First-principles data

With SG4, we obtain for SrMg5P4 [P-3m1] a volume of 20.8 Å³ per atom.
With HSE12, we obtain for Cu2As [Fm-3m] a density of states within about 0.2 eV of the Fermi level of 0.311 states/eV per atom and a mean Fermi velocity of 10.06 10⁵ m/s.
Calculations on TaCo2As2 [P-3m1] (in the unit cell of TaCo2P2) with GGA-PBEsol yield a density of states within about 0.2 eV of the Fermi level of 0.504 states/eV per atom.
Calculations on CuAlSnTe4 [I-4] with evGW@r2SCAN yield a computed smallest direct gap of 1.414 eV.